{"formula": "SiO2 on the polar faces of 4H-SiC (model 2)", "case": "Si dangling bond (backed by three C) (charge -1; 0.5 Å into the 4H-SiC from the interface at the Si face (0001) of 4H-SiC; nearest its centre are Si at 0.0 Å, C at 2.0 Å and C at 2.0 Å) in a stack", "xc": "PBEsol on HSE06 geometries", "remark": "atoms' shifts narrowly missed their lab check; one small model of the interface", "initial-state O 1s binding-energy shift caused by the defect (mean over 2 atoms 3.2 Å from the defect's centre) [eV]": -0.49, "initial-state Si 2p binding-energy shift caused by the defect (mean over 2 atoms 3.2 Å from the defect's centre) [eV]": -0.54, "initial-state Si 2p binding-energy shift caused by the defect (one atom 3.3 Å from the defect's centre) [eV]": -0.59, "initial-state O 1s binding-energy shift caused by the defect (one atom 3.3 Å from the defect's centre, the lower in value of 2 sorts there) [eV]": -0.53, "initial-state O 1s binding-energy shift caused by the defect (one atom 3.3 Å from the defect's centre, the higher in value of 2 sorts there) [eV]": -0.44}